Computed values

1. ordered MgSe0.5S0.5 in P-4m2: WC bulk modulus K 53 GPa
2. MgAlSbTe in Cm: GGA-PBEsol bulk modulus K 44 GPa
3. MnGaSn in I4/mmm: PET-OMat-S (machine-learned potential) bulk modulus K 58 GPa
4. Hf2VGe2 in P4/mbm: GGA-PBEsol bulk modulus K 158 GPa
5. K2CuSb in Cmcm: GGA-PBEsol bulk modulus K 20 GPa
6. RuCu3Ni5 in Imm2: r2SCAN meta-GGA bulk modulus K 201 GPa
7. LN-type zinc metatitanate: PET-MAD-S 1.6 (machine-learned potential) bulk modulus K 185 GPa
8. CuNi3Sn2Sb in Cm: SevenNet-l3i5 (machine-learned potential) bulk modulus K 102 GPa